Task: estimate the Hartree-Fock result for cubic lithium scandium nickel silicide LiScNiSi [F-43m] ((001) biaxial strain, ε = +2.4%).
Answer: lowest q = 0 optical phonon frequency ν_opt (minus sign if imaginary) 163.7 cm⁻¹

Task: estimate the r²SCAN result for rhombohedral Sn3CSi [R3m].
Answer: average DOS within approximately ±0.2 eV of the Fermi level 0.200 states/eV per atom

Task: estimate the GGA-PBEsol result for tetragonal sodium indium lead oxide NaInPbO4 [I-4].
Answer: single-crystal elastic constant C13 29.67 GPa, single-crystal elastic constant C33 28.54 GPa, single-crystal elastic constant C44 16.78 GPa, polycrystalline Poisson's ratio ν (Hill average) 0.372, longitudinal wave velocity of the polycrystalline aggregate 2.879 km/s and S-wave velocity of the polycrystalline material 1.302 km/s

Q: What does r²SCAN give for CsYIn2I4Br2 [P1] (+2% uniaxial strain along [001], other dimensions held) (remark: doubtful: this method may have relaxed the cell to another structure than the given one)?
A: The mean clamped-ion dielectric constant is 3.771.

Task: estimate the r²SCAN result for cubic ordered Mg0.75Hg0.25S [P-43m] ((110)-plane biaxial strain: +3%, cell clamped out of plane).
Answer: avg. NN distance r_NN 2.508 Å, shortest center-to-vertex distance in the S coordination polyhedron 2.492 Å and longest S bond length in the first coordination shell 2.616 Å

Task: estimate the MS2 result for ZrCuAl5 [P4/mmm].
Answer: average DOS within approximately ±0.2 eV of the Fermi level 0.484 states/eV per atom

Q: What does r²SCAN give for tetragonal intermetallic YRh2Sn [I4/mmm]?
A: The volume per atom is 18 Å3/atom.

Q: What does r²SCAN give for tetragonal intermetallic CoNi2In3 [P4/mmm] (remark: without LO-TO splitting)?
A: The highest phonon wavenumber at q = 0 (without LO–TO splitting) is 191 cm⁻¹.

Task: estimate the PBEsol+DMFT result for VInSbF6 [P3] (+2% biaxial strain in the (0001) plane).
Answer: computed E_g 3.0 eV

Q: What does optB86b-vdW give for cubic SnZn4SiO8 [F-43m] (remark: doubtful)?
A: The reciprocal of the direction-averaged inverse hole effective mass is 2.385 m_e.

Q: What does GGA-PBEsol give for tetragonal Al3P2As [P-4m2] (under 1 GPa)?
A: The volume per atom is 21 Å3/atom.

Task: estimate the GGA-PBEsol result for triclinic indium bismuth tantalum oxide InBiTa2O8 [P-1] ((001) biaxial strain, ε = -1.6%).
Answer: volume per atom 12 Å3/atom

Task: estimate the HSE result for epsilon-InAu3 ((001) biaxial strain, ε = -1.5%).
Answer: average DOS within approximately ±0.2 eV of the Fermi level 0.259 states/eV per atom, total energy per atom referenced to zero strain 4.544 meV per atom and avg. in-plane stress (+ = tension) -2.319 GPa

Q: What does rVV10 give for trigonal molybdenum chloride MoCl6 [P-31m] (under 1.5 GPa) (remark: without LO-TO splitting)?
A: The highest phonon wavenumber at q = 0 (without LO–TO splitting) is 374 cm⁻¹.

Q: What does AM05 give for cubic intermetallic PtNi7 [Fm-3m]?
A: The net magnetic moment μ is 0.6 μB per atom.

Q: What does GGA-PBEsol give for orthorhombic intermetallic TaRh2 [Cmmm]?
A: The computed E_g is 0.0 eV.

Q: What does HSE give for tetragonal hafnium germanide Hf2Ge [I4/mcm]?
A: The ΔH_f is -0.7 eV/atom.

Task: estimate the GAM result for Mg3Zn2O5 [R-3m].
Answer: volume per atom 10 Å3/atom

Q: What does BEEF-vdW give for rhombohedral sodium gold fluoride NaAuF6 [R-3] (remark: doubtful)?
A: The electron band mass is 2.19 m_e.

Task: estimate the r2SCAN+SOC result for trigonal AgAlSeS [P3m1].
Answer: electron band mass 0.17 m_e

Task: estimate the vdW-DF-cx result for tetragonal ZnCaPN [P4/nmm].
Answer: computed E_g 0.0 eV

Task: estimate the GGA-PBEsol result for trigonal zinc sulfide ZnS [P3m1].
Answer: lowest q = 0 optical phonon frequency ν_opt (minus sign if imaginary) 33.10 cm⁻¹, mean κ_lat (T = 300 K) 30.52 W m-1 K-1, lattice contribution to the thermal conductivity normal to the c axis at 300 K 31.78 W m-1 K-1, lattice thermal conductivity κ_L along c at 300 K 27.99 W m-1 K-1 and average lattice thermal conductivity of the isotopically pure crystal at 300 K 33.86 W m-1 K-1
When ZnS (phase not stated) is measured, the thermal conductivity is 0.27 W/(cm K), or 27 W/(m K) (300 K, pulse method). When ZnS (wurtzite, P63mc) is measured, the thermal conductivity is 27 W/(m K) (in the basal plane).

Q: What does PBEsol+D3(BJ) give for MgCdHgZnO4 [Cm]?
A: The ΔH_f is -1.4 eV/atom.

Task: estimate the r2SCAN+D3(BJ) result for rhombohedral Zn3MgS2Se2 [R3m] (+1% uniaxial strain parallel to [0001]).
Answer: total energy per atom referenced to zero strain 0.722 meV per atom and axial stress under uniaxial loading (tensile positive) 1.076 GPa

Task: estimate the GGA-PBEsol result for rock-salt BaTe [Fm-3m].
Answer: electron band mass 0.34 m_e

Task: estimate the AM05 result for orthorhombic gallium aluminum phosphide GaAl2P3 [Imm2].
Answer: volume per atom 20 Å3/atom

Task: estimate the B3PW91 result for Cu2GaBTe4 [I-4] (+1% uniaxial strain along [100]).
Answer: computed minimum direct band gap 2.079 eV

Task: estimate the LDA result for monoclinic SnHfSe2Te2 [C2/m].
Answer: average DOS within approximately ±0.2 eV of the Fermi level 0.469 states/eV per atom

Task: estimate the GGA-PBEsol result for Mg2Zn4SeTe5 [P3m1].
Answer: lowest q = 0 optical phonon frequency ν_opt (minus sign if imaginary) 22.37 cm⁻¹

Task: estimate the PET-OMat-S+D3(BJ) (machine-learned potential) result for orthorhombic Zn4MgS3Te2 [Imm2].
Answer: lowest q = 0 optical phonon frequency ν_opt (minus sign if imaginary) 35.29 cm⁻¹

Q: What does HSEsol give for cubic intermetallic K2NaBi [F-43m] (fixed K2NaSb cell)?
A: The computed minimum direct band gap is 0.663 eV.

Task: estimate the HSE result for orthorhombic ordered Si0.5Ge0.25Sn0.25 [Fmm2].
Answer: computed E_g 0.4 eV